Calculated properties

Crystal & Space group & Case & Theory & Result \\
\hline
manganese tin sulfide (MnSnS$_4$) & P2/m & atomically thin sheet, 1 ML & rVV10 & energy of cleavage 0.40 J m⁻² \\
magnesium scandium iridium boride (Mg$_2$Sc$_2$Ir$_4$B) & I4/mmm & (1 0 1) surface, slab thickness = 9.4 Å & HSE06 & WF 4.03 eV \\